Simulation summary

Sr2ZrPt3Sb4 (P-4m2) by DFT-PBEsol → volume 23.8 Å^3/atom
Sr2Os4GeP3 (Amm2), at 3 GPa by DFT-r2SCAN → maximum first-shell Os–neighbour separation r_max 2.461 angstrom, dilatation ΔV/V -3.533 %
AlPGeS (P3m1) by rev-vdW-DF2 → ΔEf -0.52 eV per atom
Nb4SiC3 MAX phase by DFT-PBEsol → D(E) averaged from about 0.4 eV below to about 0.4 eV above EF 0.444 states/eV per atom